DFT results

We ran rVV10 on rhombohedral Bi2Te3 (No. 166) (-3.6% uniaxial strain along [1-100]) and found that its softest optical mode frequency at q = 0 (negative if unstable) is 37.64 cm^-1.

We ran r²SCAN on BiSrBS4 (No. 12) (+2.4% biaxial strain in the (100) plane, other dimensions held) and found that its softest optical mode frequency at q = 0 (negative if unstable) is -27.88 cm^-1, its orientationally averaged electronic relative permittivity ε_r,∞ is 5.747 and its long-wavelength index of refraction (isotropic average) is 2.397.

When D03 AlCu3 (+1% biaxial strain in the (111) plane) is calculated with EAM (force field), the softest optical mode frequency at q = 0 (negative if unstable) is 152.5 cm^-1.

We ran r²SCAN on MnP-type NiSi (No. 62) (+1% biaxial strain in the (100) plane) and found that its softest optical mode frequency at q = 0 (negative if unstable) is 154.3 cm^-1.

We ran PET-OMAD-S (machine-learned potential) on Al3PAs2 (No. 156) and found that its softest optical mode frequency at q = 0 (negative if unstable) is 60.00 cm^-1, its average lattice thermal conductivity at 300 K is 43.98 W/(m·K), its lattice thermal conductivity κ_⊥ (normal to c) at 300 K is 48.84 W/(m·K), its lattice thermal conductivity in the c direction at 300 K is 34.26 W/(m·K) and its κ_l,avg (300 K, no isotope scattering) is 43.98 W/(m·K).

We ran r²SCAN on RhPdMnHf (No. 216) and found that its softest optical mode frequency at q = 0 (negative if unstable) is 127.6 cm^-1.

We ran PBEsol on RhNb3 (No. 225) and found that its softest optical mode frequency at q = 0 (negative if unstable) is 172.7 cm^-1.

When AcCsOSe (No. 160) is calculated with r²SCAN, the softest optical mode frequency at q = 0 (negative if unstable) is 44.61 cm^-1, the orientationally averaged electronic relative permittivity ε_r,∞ is 4.336, the long-wavelength index of refraction (isotropic average) is 2.082 and the birefringence Δn (n_e − n_o) is -0.080.

When Li2SiSSe2 (No. 44) (on the lattice of Li2GeSSe2) is calculated with PET-OMat-S (machine-learned potential), the softest optical mode frequency at q = 0 (negative if unstable) is 60.91 cm^-1.

We ran HSE06 on MoNb4 (No. 87) and found that its softest optical mode frequency at q = 0 (negative if unstable) is 161.7 cm^-1.

We ran MACE-MPA-0 (machine-learned potential) on ZnMoO4 (P2/c) (+1.5% uniaxial strain along [001]) and found that its softest optical mode frequency at q = 0 (negative if unstable) is 77.28 cm^-1.

We ran HSE06 on InGaBAlP4 (No. 6) (-3.6% uniaxial strain along [001], other dimensions held) and found that its softest optical mode frequency at q = 0 (negative if unstable) is 64.58 cm^-1.

When rock-salt VC (+3.38% shear strain between [110] and [001]) is calculated with PBEsol, the softest optical mode frequency at q = 0 (negative if unstable) is 570.9 cm^-1.

We ran HSE06 on Ag2LaSrP2 (No. 164) and found that its softest optical mode frequency at q = 0 (negative if unstable) is 86.14 cm^-1.

We ran HSE06 on Zn2Ti6C (No. 189) and found that its softest optical mode frequency at q = 0 (negative if unstable) is 85.61 cm^-1.

We ran PBEsol on ordered PtAl0.25Ga0.75Ge (No. 215) and found that its softest optical mode frequency at q = 0 (negative if unstable) is 81.34 cm^-1.

When InHBr (No. 71) is calculated with r²SCAN (remark: doubtful: it relaxed to a cell whose proportions differ from the given one's by over 8%), the softest optical mode frequency at q = 0 (negative if unstable) is 22.90 cm^-1, the orientationally averaged electronic relative permittivity ε_r,∞ is 3.906 and the long-wavelength index of refraction (isotropic average) is 1.976.

When AlWO4 (No. 65) (+2% biaxial strain in the (001) plane) is calculated with r²SCAN, the softest optical mode frequency at q = 0 (negative if unstable) is 180.4 cm^-1.

When In2AlP2As (P3m1) is calculated with PBEsol, the softest optical mode frequency at q = 0 (negative if unstable) is 48.32 cm^-1.

When EuOH (No. 166) (-4.5% biaxial strain in the (0001) plane, other dimensions held) is calculated with PET-OMat-S (machine-learned potential), the softest optical mode frequency at q = 0 (negative if unstable) is 92.77 cm^-1.

We ran r²SCAN on HgPbNa2Cl6 (No. 146) (-0.75% uniaxial strain along [1-100]) and found that its softest optical mode frequency at q = 0 (negative if unstable) is 51.09 cm^-1, its orientationally averaged electronic relative permittivity ε_r,∞ is 3.515 and its long-wavelength index of refraction (isotropic average) is 1.875.

When ordered Na0.5Li0.5SnF3 (No. 146) is calculated with HSE06, the softest optical mode frequency at q = 0 (negative if unstable) is 37.92 cm^-1.

When Co2NbZr2 (No. 71) (+3.6% biaxial strain in the (001) plane, other dimensions held) is calculated with r²SCAN, the softest optical mode frequency at q = 0 (negative if unstable) is 118.3 cm^-1.

When YCo2Ag (P4/mmm) is calculated with r²SCAN (remark: doubtful: it relaxed to a cell whose proportions differ from the given one's by over 8%), the softest optical mode frequency at q = 0 (negative if unstable) is 87.65 cm^-1.